DFT results

Crystal & Symmetry & System & lab value & Theory & Remark & K$_{0}$ [GPa] \\
\hline
CuPtCo$_{5}$ & I4mm, tetragonal & - & - & PET-OMat-S (machine-learned potential) & - & 178 \\
FeSi$_{2}$ & Fm-3m, cubic & - & FeSi2 (Cmce): bulk modulus = 243.5 GPa & r²SCAN & - & 191 \\
RhFeCaP$_{2}$ & C2, monoclinic & - & - & PET-OMat-S (machine-learned potential) & - & 86 \\
SnCdPb$_{2}$Te$_{4}$ & Cmmm, orthorhombic & - & - & PET-MAD-S 1.6 (machine-learned potential) & - & 40 \\
Al$_{5}$CuRu$_{5}$Nb & I-4m2, tetragonal & - & - & GGA-PBEsol & - & 211 \\
Ni$_{6}$FeMn & P4/mmm, tetragonal & - & - & MEAM (force field) & - & 180 \\
Cr2FeGaN & P4/mmm & - & - & DFT-LDA & - & 275 \\
Co$_{5}$MoTi$_{6}$ & Immm, orthorhombic & - & - & EAM (force field) & - & 127 \\
AuYSrS$_{3}$ & P2$_{1}$/m, monoclinic & - & - & MACE-MPA-0+D3(BJ) (machine-learned potential) & - & 58 \\
NiAs-type AlAs & P6$_{3}$/mmc, hexagonal & - & bulk modulus = 73 GPa (NiAs type, high-pressure phase, extrapolated to zero pressure, EDXD) & MACE-MPA-0 (machine-learned potential) & - & 81 \\
ScTi3Si2 & Fmm2 & - & - & PET-OMat-S (machine-learned potential) & - & 117 \\
Co2PtNi & Pmmm & - & - & r²SCAN & - & 224 \\
AlZnSr$_{6}$ & Cmmm, orthorhombic & - & - & SevenNet-l3i5 (machine-learned potential) & - & 18 \\
PdRaCl$_{6}$ & R-3m, rhombohedral & - & - & r²SCAN & - & 26 \\
Fe$_{6}$C$_{3}$N$_{2}$ & R-3m, rhombohedral & at the lattice parameters of Al$_{6}$C$_{3}$N$_{2}$ & - & MACE-MPA-0 (machine-learned potential) & - & 93 \\
Ga$_{4}$Pd$_{3}$CoSr$_{2}$ & P-4m2, tetragonal & - & - & PET-OMat-S (machine-learned potential) & doubtful: it relaxed to a cell whose proportions differ from the given one's by over 8% & 74 \\